DFT results

V2NiAs (P21/m); DFT (r2SCAN); mean radius of the first coordination shell around the vanadium site: 2.641 Å